Computed values

formula & symmetry & case & expt. & method & remark & result \\
\hline
(110) Ga$_{2}$GeS surface & I$\bar{4}$2d, no. 122 & 15.8 Å slab & - & PBEsol+D3 & doubtful: it includes the strain energy of another functional's geometry & E$_{surf}$ 0.83 J m⁻² \\
Mg2AgInSe4 & Cm & (010) surface, 6.4 Å film & - & PBEsol & - & calculated band gap 0.93 eV \\
La-Rh-Zn compound LaRhZn$_{11}$ & P$\bar{1}$, no. 2 & neutral Zn vacancy defect (next to 2 Rh and 8 Zn), 26-atom supercell & - & r²SCAN & - & mean radial displacement of the defect's first coordination shell (positive outward) -0.069 angstrom; greatest distance moved by any host atom 0.155 angstrom \\
lutetium platinum silicide (LuPt$_{2}$Si$_{2}$) & P4/nmm, no. 129 & neutral Pt vacancy defect (5-fold site), 30-atom cell, chemical potentials of the pure elements & - & PET-MAD-S 1.6 (machine-learned potential) & - & formation energy 2.95 eV \\
barium gold germanide (BaAu$_{6}$Ge) & R$\bar{3}$m, no. 166 & - & - & PBEsol & - & atomic volume 22.1 A^3/atom \\
palladium selenide (Pd$_{3}$Se) & Cmcm, no. 63 & N-on-Se substitution, sublattice concentration 1/8 & - & r²SCAN & - & average distance from the dopant site to its 6 nearest neighbors 2.309 angstrom; atomic volume change ΔΩ/Ω$_{0}$ -2.921 % \\
MnFe4Co3 & R-3m & neutral Co vacancy, 32-atom cell, from the pure elements & - & SevenNet-0 (machine-learned potential) & - & formation energy 0.92 eV \\
Ir-Cu-Al compound IrCuAl$_{2}$ & Cmme, no. 67 & Ga-on-Al substitution (14-fold site), sublattice concentration 1/24 & - & SOGGA11 & doubtful: it includes the strain energy of another functional's geometry & substitution energy 0.81 eV \\
β-Cr$_{2}$N & - & Ti-on-Cr substitution, sublattice concentration 1/18 & - & r²SCAN & - & substitution energy -1.93 eV \\
MgC5P2H16O9Cl2 & P-1 & neutral C vacancy (site 4 of 5), 70-atom cell & - & rVV10 & - & calculated largest energy gap near the Fermi level 4.501 eV; calculated energy of the lowest unoccupied state relative to the highest occupied state 4.501 eV \\
NaLa$_{2}$TlSe$_{2}$S$_{2}$ & P2/m, no. 10 & - & - & WC & - & enthalpy of formation -1.67 eV per atom \\
iridium cobalt germanide (Ir$_{2}$CoGe$_{4}$) & C2/m, no. 12 & (001)-oriented surface, 11.1 Å slab & - & HSE06 & - & D(E) averaged from about 0.2 eV below to about 0.2 eV above E$_{F}$ 0.353 states/eV per atom \\
SiGe & P4$_{1}$22, no. 91 & Sb-on-Si substitution, sublattice concentration 1/32 & Si0.5Ge0.5 (alloy, amorphous): optical gap = 1.43 eV (film, hydrogenated a-Si,Ge:H, about 50 at.% Ge, magnetron sputtered, Tauc plot) & HSE06 & - & calculated largest energy gap near the Fermi level 0.890 eV; calculated energy of the lowest unoccupied state relative to the highest occupied state 0.000 eV \\
Ru-Ir-Cu-Al compound RuIrCuAl & P4mm, no. 99 & (110)-oriented surface, 10.1 Å slab & - & r2SCAN+D3(BJ) & - & E$_{surf}$ 2.67 J m⁻² \\
Ti$_{5}$B$_{2}$Se & I4/mcm, no. 140 & neutral H in an interstitial position, 32-atom cell, chemical potentials of the pure elements & - & PBEsol & - & formation energy -1.19 eV \\
MgCu2SnSe4 & P-42m & I substituting for Se, 1 in 16 & - & PBEsol & - & substitution energy 0.39 eV \\
La$_{2}$Pd$_{4}$As$_{3}$Te & P$\bar{4}$m2, no. 115 & neutral As vacancy defect (5-fold site), 30-atom supercell & - & r2SCAN+SOC & - & D(E) averaged from about 0.4 eV below to about 0.4 eV above E$_{F}$ 0.474 states/eV per atom \\
purple plague (AuAl$_{2}$) & - & Hf-on-Au substitution, 25% Hf substitution & - & TM & doubtful: the k-mesh, or the interpolation on it, may be too coarse & D(E) averaged from about 0.4 eV below to about 0.4 eV above E$_{F}$ 0.401 states/eV per atom \\
Hf6PtSe2 & P-62m & (10-10) surface, 19.2 Å film & - & HISS & - & work function 3.88 eV \\
yttrium ruthenium arsenide (YRu$_{6}$As$_{4}$) & P$\bar{6}$m2, no. 187 & neutral interstitial Y, 33-atom cell, chemical potentials of the pure elements & - & HSE06 & doubtful: it includes the strain energy of another functional's geometry & formation energy 4.94 eV \\
UNi2 & P63/mmc & - & - & PBEsol & doubtful & D(E) averaged from about 0.4 eV below to about 0.4 eV above E$_{F}$ 1.782 states/eV per atom \\
SrSeO3 & P21/m & (100) surface, 4.2 Å film & - & HSE06 & doubtful: it includes the strain energy of another functional's geometry & E$_{surf}$ 0.61 J m⁻² \\
Ca-Rh compound Ca$_{2}$Rh & I4/mcm, no. 140 & (101)-oriented surface, 4.6 Å slab & - & PBEsol & - & D(E) averaged from about 0.2 eV below to about 0.2 eV above E$_{F}$ 0.636 states/eV per atom \\
D03 Mn$_{3}$Si & - & - & ordered moment = 2 μB (Heusler type, for Mn, Mn I site, approximate) & r²SCAN & - & D(E) averaged from about 0.4 eV below to about 0.4 eV above E$_{F}$ 0.637 states/eV per atom; spin polarization around the Fermi energy -38.38 %; largest on-site spin moment 1.695 μ_B \\